α-cristobalite SiO2(101) with 4.9 single silanols per nm², band of the O-H stretch of OH bonded to Hf and Si (one mode per cell) at the reacting site before the step O-Hf(OMe)3* + H2O → O-Hf(OH)(OMe)2* + MeOH (earlier: Hf(OMe)4 monomer binds at O-H and loses OMe as MeOH), 1.6 nm² cell by DFT (PBEsol) -> mean length of the bonds involved in the stretch 0.985 Å